1. gaseous AlBr3(PMe3), name: tribromo(trimethylphosphine)aluminium: G0W0@ωB97X-D3(BJ)//ωB97X-D3(BJ) EB of occupied level 1 (numbered from the HOMO, degenerate levels grouped) 9.9 eV
2. gaseous Hf(NMe2)3(OH), name: tris(dimethylamido)(hydroxo)hafnium: G0W0@ωB97X-D3(BJ)//ωB97X-D3(BJ) (remark: not checked against measurements) EB of occupied level 1 (numbered from the HOMO, degenerate levels grouped) 8.1 eV, EB of occupied level 2 (numbered from the HOMO, degenerate levels grouped) 10.7 eV, EB of occupied level 3 (numbered from the HOMO, degenerate levels grouped) 11.0 eV, EB of occupied level 4 (numbered from the HOMO, degenerate levels grouped) 11.6 eV, EB of occupied level 5 (numbered from the HOMO, degenerate levels grouped) 12.8 eV, EB of occupied level 6 (numbered from the HOMO, degenerate levels grouped) 13.6 eV
3. gaseous SeH(NHtBu), name: (tert-butylamido)hydridoselenium: G0W0@ωB97X-D3(BJ)//ωB97X-D3(BJ) EB of occupied level 1 (numbered from the HOMO, degenerate levels grouped) 8.9 eV, EB of occupied level 2 (numbered from the HOMO, degenerate levels grouped) 9.4 eV, EB of occupied level 3 (numbered from the HOMO, degenerate levels grouped) 11.5 eV, EB of occupied level 4 (numbered from the HOMO, degenerate levels grouped) 12.1 eV, EB of occupied level 5 (numbered from the HOMO, degenerate levels grouped) 12.5 eV, EB of occupied level 6 (numbered from the HOMO, degenerate levels grouped) 13.2 eV
4. gaseous BH2(OEt), name: ethoxyborane: G0W0@ωB97X-D3(BJ)//ωB97X-D3(BJ) EB of occupied level 1 (numbered from the HOMO, degenerate levels grouped) 11.6 eV, EB of occupied level 2 (numbered from the HOMO, degenerate levels grouped) 11.9 eV, EB of occupied level 3 (numbered from the HOMO, degenerate levels grouped) 12.7 eV, EB of occupied level 4 (numbered from the HOMO, degenerate levels grouped) 14.1 eV, EB of occupied level 5 (numbered from the HOMO, degenerate levels grouped) 14.3 eV, EB of occupied level 6 (numbered from the HOMO, degenerate levels grouped) 15.3 eV
5. gaseous AsO2Cl, name: chlorodioxoarsenic: G0W0@ωB97X-D3(BJ)//ωB97X-D3(BJ) EB of occupied level 1 (numbered from the HOMO, degenerate levels grouped) 12.3 eV, EB of occupied level 2 (numbered from the HOMO, degenerate levels grouped) 12.7 eV, EB of occupied level 3 (numbered from the HOMO, degenerate levels grouped) 13.3 eV, EB of occupied level 4 (numbered from the HOMO, degenerate levels grouped) 13.6 eV, EB of occupied level 5 (numbered from the HOMO, degenerate levels grouped) 15.0 eV, EB of occupied level 6 (numbered from the HOMO, degenerate levels grouped) 15.1 eV
6. gaseous ZrCl(NMe2), name: chloro(dimethylamido)zirconium: G0W0@ωB97X-D3(BJ)//ωB97X-D3(BJ) (remark: not checked against measurements; a ground state's spin is unsure) EB of occupied level 1 (numbered from the HOMO, degenerate levels grouped) 6.5 eV, EB of occupied level 2 (numbered from the HOMO, degenerate levels grouped) 6.7 eV, EB of occupied level 3 (numbered from the HOMO, degenerate levels grouped) 9.0 eV, EB of occupied level 4 (numbered from the HOMO, degenerate levels grouped) 11.0 eV, EB of occupied level 5 (numbered from the HOMO, degenerate levels grouped) 11.2 eV, EB of occupied level 6 (numbered from the HOMO, degenerate levels grouped) 11.6 eV
7. gaseous GaH(OEt), name: ethoxohydridogallium: G0W0@ωB97X-D3(BJ)//ωB97X-D3(BJ) (remark: not checked against measurements) EB of occupied level 1 (numbered from the HOMO, degenerate levels grouped) 8.1 eV, EB of occupied level 2 (numbered from the HOMO, degenerate levels grouped) 10.3 eV, EB of occupied level 3 (numbered from the HOMO, degenerate levels grouped) 10.6 eV, EB of occupied level 4 (numbered from the HOMO, degenerate levels grouped) 11.2 eV, EB of occupied level 5 (numbered from the HOMO, degenerate levels grouped) 12.3 eV, EB of occupied level 6 (numbered from the HOMO, degenerate levels grouped) 13.0 eV
8. gaseous ScH(vinyl)2, name: hydridodivinylscandium: G0W0@ωB97X-D3(BJ)//ωB97X-D3(BJ) (remark: not checked against measurements) EB of occupied level 1 (numbered from the HOMO, degenerate levels grouped) 9.4 eV, EB of occupied level 2 (numbered from the HOMO, degenerate levels grouped) 9.5 eV, EB of occupied level 3 (numbered from the HOMO, degenerate levels grouped) 9.9 eV, EB of occupied level 4 (numbered from the HOMO, degenerate levels grouped) 10.6 eV, EB of occupied level 5 (numbered from the HOMO, degenerate levels grouped) 10.8 eV, EB of occupied level 6 (numbered from the HOMO, degenerate levels grouped) 14.1 eV
9. gaseous TeH(tBu), name: (tert-butyl)hydridotellurium: G0W0@ωB97X-D3(BJ)//ωB97X-D3(BJ) EB of occupied level 1 (numbered from the HOMO, degenerate levels grouped) 8.0 eV
10. gaseous Co(CO)2(NO)(NMe3), name: dicarbonyl(nitrosyl)(trimethylamine)cobalt: G0W0@ωB97X-D3(BJ)//ωB97X-D3(BJ) (remark: not checked against measurements; spin-contaminated) EB of occupied level 1 (numbered from the HOMO, degenerate levels grouped) 7.4 eV, EB of occupied level 2 (numbered from the HOMO, degenerate levels grouped) 7.5 eV, EB of occupied level 3 (numbered from the HOMO, degenerate levels grouped) 8.2 eV, EB of occupied level 4 (numbered from the HOMO, degenerate levels grouped) 8.3 eV, EB of occupied level 5 (numbered from the HOMO, degenerate levels grouped) 8.3 eV, EB of occupied level 6 (numbered from the HOMO, degenerate levels grouped) 8.5 eV
11. gaseous BEt3, name: triethylborane: G0W0@ωB97X-D3(BJ)//ωB97X-D3(BJ) EB of occupied level 1 (numbered from the HOMO, degenerate levels grouped) 10.4 eV, EB of occupied level 2 (numbered from the HOMO, degenerate levels grouped) 12.4 eV, EB of occupied level 3 (numbered from the HOMO, degenerate levels grouped) 12.8 eV, EB of occupied level 4 (numbered from the HOMO, degenerate levels grouped) 13.1 eV, EB of occupied level 5 (numbered from the HOMO, degenerate levels grouped) 14.8 eV, EB of occupied level 6 (numbered from the HOMO, degenerate levels grouped) 15.4 eV
12. gaseous Al(CF3)Cl2, name: dichloro(trifluoromethyl)aluminium: G0W0@ωB97X-D3(BJ)//ωB97X-D3(BJ) EB of occupied level 1 (numbered from the HOMO, degenerate levels grouped) 12.2 eV
13. gaseous GaCl2(AsH3), name: (arsine)dichlorogallium: G0W0@ωB97X-D3(BJ)//ωB97X-D3(BJ) (remark: not checked against measurements) EB of occupied level 1 (numbered from the HOMO, degenerate levels grouped) 8.1 eV, EB of occupied level 2 (numbered from the HOMO, degenerate levels grouped) 10.8 eV, EB of occupied level 3 (numbered from the HOMO, degenerate levels grouped) 11.0 eV, EB of occupied level 4 (numbered from the HOMO, degenerate levels grouped) 11.4 eV, EB of occupied level 5 (numbered from the HOMO, degenerate levels grouped) 11.7 eV, EB of occupied level 6 (numbered from the HOMO, degenerate levels grouped) 12.1 eV
14. gaseous SiHClBr, name: bromochlorosilyl radical: G0W0@ωB97X-D3(BJ)//ωB97X-D3(BJ) (remark: not checked against measurements) EB of occupied level 1 (numbered from the HOMO, degenerate levels grouped) 9.1 eV, EB of occupied level 2 (numbered from the HOMO, degenerate levels grouped) 11.3 eV, EB of occupied level 3 (numbered from the HOMO, degenerate levels grouped) 11.7 eV, EB of occupied level 4 (numbered from the HOMO, degenerate levels grouped) 12.2 eV, EB of occupied level 5 (numbered from the HOMO, degenerate levels grouped) 12.8 eV, EB of occupied level 6 (numbered from the HOMO, degenerate levels grouped) 13.2 eV
15. gaseous SnMe3(SiCl3), name: trimethyl(trichlorosilyl)tin: G0W0@ωB97X-D3(BJ)//ωB97X-D3(BJ) EB of occupied level 1 (numbered from the HOMO, degenerate levels grouped) 9.7 eV
16. gaseous MgCp2, name: bis(cyclopentadienyl)magnesium: G0W0@ωB97X-D3(BJ)//ωB97X-D3(BJ) EB of occupied level 1 (numbered from the HOMO, degenerate levels grouped) 8.3 eV